DFT results

| Formula | Space group | Functional | Remark | Heat of formation [eV/atom] |
|---|---|---|---|---|
| In$_{3}$SSe$_{5}$Y$_{3}$ | Cm | LDA | doubtful: it includes the strain energy of another functional's geometry | -1.31 |
| Cr$_{5}$V$_{3}$ | P4/mmm | PET-OMat-S (machine-learned potential) | - | -0.08 |